MnP-type RuP: theory against experiment

Density. Calculations give 8.29 g/cm³ with HSE06 hybrid DFT, 8.2 g/cm³ with r²SCAN+rVV10, 8.13 g/cm³ with r2SCAN meta-GGA, 8.339 g/cm³ with DFT (PBEsol) and 8.07 g/cm³ with DFT (PBE). Experiment gives 8.194 g/cm³ (x-ray).